Simulation summary

Q: What does DFT-HSE06 give for ZrHfZn4 intermetallic in #216?
A: The calculated band gap is 0.00 eV.

Q: What does DFT-HSE06 give for LaCu2Ga3 in P6/mmm (-0.8% biaxial strain in the (10-10) plane)?
A: The calculated band gap is 0.00 eV.

Q: What does optB88-vdW give for LaHgHfBi3 in P21/m?
A: The calculated band gap is 0.00 eV.

Q: What does HLE17 give for chalcopyrite BeSiN2?
A: The calculated band gap is 4.73 eV.

Q: What does DFT-HSE06 give for the bismuth tungsten oxide Bi6WO12 in #148 (+1.5% shear strain between [1-100] and [11-20])?
A: The calculated band gap is 3.40 eV.

Task: estimate the r²SCAN+rVV10 result for PbVAsO6 in #149.
Answer: calculated band gap 0.50 eV

Q: What does DFT-PBEsol give for the lutetium sulfide Lu2S3 in #15?
A: The calculated band gap is 1.41 eV.
When Lu2S3 (corundum, R-3c) is measured, the band gap is 3.18 eV.

Q: What does DFT-r2SCAN give for the vanadium iron zinc nitride VFe2ZnN in #123 (remark: not the ground state)?
A: The calculated band gap is 0.00 eV.

Q: What does DD-RSH-CAM give for SiSe2 in #122 (at 3 GPa)?
A: The calculated band gap is 3.18 eV.
Experimentally, SiSe2 (phase not stated) at ambient pressure has a band gap of 2.4 eV.

Task: estimate the DFT-HSE06 result for the sodium rubidium thallium chloride NaRb2TlCl6 in #148.
Answer: calculated band gap 3.39 eV

Q: What does DFT-HSE06 give for the magnesium silicide Mg2Si in #225 (-2% biaxial strain in the (111) plane)?
A: The calculated band gap is 0.47 eV.
Measurements on unstrained Mg2Si (antifluorite, Fm-3m) find a band gap of 0.77 eV (0 K).

Task: estimate the WC result for Al3P2As in #21.
Answer: calculated band gap 1.24 eV